We ran r²SCAN+rVV10 on tetragonal AgCu2AsS4 in I-4, tetragonal and found that its density ρ is 4.72 g/cc, its energy relative to the most stable decomposition products is 54 meV/atom and its atomization energy per atom is 3.56 eV/atom.
When rhombohedral Al3CrO6 in R3, rhombohedral is calculated with r²SCAN+U, the density ρ is 4.31 g/cc and the energy relative to the most stable decomposition products is 16 meV/atom.
We ran r²SCAN+rVV10 on triclinic CuSn3As5 in P1, triclinic and found that its density ρ is 5.71 g/cc, its energy relative to the most stable decomposition products is 28 meV/atom, its atomization energy per atom is 3.37 eV/atom and its density of states at the Fermi level is 0.05 per eV per atom.
When orthorhombic Fe5Pt3 in Cmmm, orthorhombic is calculated with DFT (PBEsol), the density ρ is 13.84 g/cc, the energy relative to the most stable decomposition products is 56 meV/atom and the density of states at the Fermi level is 0.89 per eV per atom.
Experiment gives HgSe (F-43m) a cohesive energy of 344 kJ/mol (heats of formation). Experiment gives HgSe (zincblende, F-43m) a density of 8.24 g/cm³. When orthorhombic mercury selenide in Pnma, orthorhombic is calculated with r²SCAN+rVV10, the density ρ is 8.60 g/cc, the energy relative to the most stable decomposition products is 38 meV/atom and the atomization energy per atom is 1.94 eV/atom.
When monoclinic La2NbO4 in P2/m, monoclinic is calculated with r2SCAN meta-GGA, the density ρ is 6.44 g/cc, the energy relative to the most stable decomposition products is 97 meV/atom, the atomization energy per atom is 6.87 eV/atom and the density of states at the Fermi level is 0.10 per eV per atom.
When monoclinic Ba3Sn3N4 in P21/c, monoclinic is calculated with r2SCAN meta-GGA, the density ρ is 5.32 g/cc, the energy relative to the most stable decomposition products is 54 meV/atom, the atomization energy per atom is 4.07 eV/atom and the density of states at the Fermi level is 0.13 per eV per atom.
We ran r2SCAN meta-GGA on orthorhombic lithium ozonide in Imm2, orthorhombic and found that its density ρ is 2.33 g/cc, its energy relative to the most stable decomposition products is 123 meV/atom and its atomization energy per atom is 3.16 eV/atom.
When LaMgTiN3 in Pna21 is calculated with r2SCAN meta-GGA, the density ρ is 4.68 g/cc, the energy relative to the most stable decomposition products is 38 meV/atom and the atomization energy per atom is 5.63 eV/atom.
In the lab, NiTe (NiAs type, P63/mmc) shows a density of 8.08 g/cm³ (powder, pycnometry). In the lab, NiTe (P63/mmc) shows a cohesive energy of 660 kJ/mol (heats of formation). We ran r²SCAN+rVV10 on NiTe in R3m and found that its density ρ is 8.21 g/cc, its atomization energy per atom is 3.92 eV/atom and its density of states at the Fermi level is 0.519 per eV per atom.
When tetragonal Na2Mg3Pb2 in P-42c, tetragonal is calculated with r2SCAN meta-GGA, the density ρ is 4.92 g/cc, the energy relative to the most stable decomposition products is 23 meV/atom, the atomization energy per atom is 2.05 eV/atom and the density of states at the Fermi level is 0.06 per eV per atom.
We ran vdW-DF3-opt2 on TiNbSe2 in P63/mmc and found that its density ρ is 7.19 g/cc, its energy relative to the most stable decomposition products is 96 meV/atom and its density of states at the Fermi level is 0.67 per eV per atom.
We ran r2SCAN meta-GGA on orthorhombic ScTaB4 in Immm, orthorhombic and found that its density ρ is 7.96 g/cc, its energy relative to the most stable decomposition products is -23 meV/atom, its atomization energy per atom is 7.07 eV/atom and its density of states at the Fermi level is 0.11 per eV per atom.
When monoclinic Zn2Ga2Se5 in Pm, monoclinic (spin polarization neglected) is calculated with r²SCAN+rVV10, the density ρ is 5.33 g/cc and the atomization energy per atom is 3.26 eV/atom.
When Cu2ZrGeO6 in Ibca is calculated with r2SCAN meta-GGA, the density ρ is 5.91 g/cc, the energy relative to the most stable decomposition products is 135 meV/atom and the atomization energy per atom is 5.29 eV/atom.
When monoclinic MnScN2 in P21/c, monoclinic is calculated with r2SCAN meta-GGA, the density ρ is 5.09 g/cc and the atomization energy per atom is 5.57 eV/atom.